Calculated properties

Q: What does scattering in proportion to the density of states in r2SCAN with spin-orbit coupling give for tetragonal InTiTaO₆ (space group P4₂nm) (temperature: 300, doping: 19)?
A: The thermopower at n = 10¹⁹ cm⁻³ and T = 300 K with a scattering rate proportional to the density of states is -286 μV/K and the Seebeck coefficient at 300 K and a hole concentration of 10¹⁹ cm⁻³ (scattering rate proportional to the DOS) is 322 μV/K.